Calculated properties

GGA-PBEsol predicts that TiPdNiAl in No. 216 has an elastic constant C44 of 78.03 GPa, a Poisson's ratio (Hill average) of 0.381, a longitudinal speed of sound in a polycrystal of 5.700 km/s, a transverse speed of sound in a polycrystal of 2.500 km/s and an elastic Debye temperature of 351.8 K.
BLYP gives the (100) surface of BaSrSi in Pnma (16.8 Å film) an ionization potential of 1.64 eV.